Calculated properties

Task: estimate the HSE06 result for substitutional Ga on the As site near the interface of Al2O3 on cation-terminated In0.5Ga0.5As(001) (In0.5Ga0.5As side of interface 1 (upper cation-terminated (001) face, against Al2O3), 5.0 Å deep, coordinated by 2 Ga + 2 In) (remark: one site in one model; this method missed its lab check).
Answer: transition level above valence band of In0.5Ga0.5As (0/-1) 0.43 eV, transition level below conduction band of In0.5Ga0.5As (0/-1) 0.09 eV, transition level above valence band of amorphous Al2O3 (0/-1) 2.82 eV and transition level below conduction band of amorphous Al2O3 (0/-1) 2.62 eV